DFT results

Ge4SSe7 (space group Pm) by r²SCAN+D3(BJ) → V/N 22.5 Å3/atom
B1 Ga1 P2 (space group R3m), +2% biaxial strain in the (0001) plane by DFT-PBE → length of lattice vector a 3.616 Å, c lattice constant 17.62 Å, density ρ 3.557 g/cm^3, mean nearest-neighbour distance 2.098 Å, shortest Ga nearest-neighbour distance 2.289 Å, longest Ga–X distance (X = first-shell neighbor) 2.363 Å